Calculated properties

[PBEsol] BiCo₃InS₂ (#166), Sn_Bi, 1 in 4: a-axis lattice constant = 5.314 Å, c lattice constant = 13.27 Å, average of the 8 shortest interatomic distances from the doping site = 2.688 Å, ΔV/V (per-atom volumes) = -0.982 %
[PBEsol] LiC (#71), Al_C, 1 in 16: a-axis lattice constant = 3.691 Å, cell parameter along the b axis = 4.708 Å, c lattice constant = 5.391 Å, d_avg (doped site to nearest atom) = 1.861 Å, ΔV/V (per-atom volumes) = 2.619 %
[PBE] Rb₂GeS₃ (#12), N_S (6-fold site), 5.56% N: a-axis lattice constant = 13.62 Å, cell parameter along the b axis = 6.988 Å, c lattice constant = 9.861 Å, d_avg (doped site to nearest atom) = 1.816 Å, ΔV/V (per-atom volumes) = -1.847 %
[PBEsol] NbYBa₂O₆, (110) slab, about 9 Å thick: a-axis lattice constant = 5.952 Å, cell parameter along the b axis = 8.418 Å, mean nearest-neighbour distance = 2.142 Å, thickness excluding van der Waals radii = 8.446 Å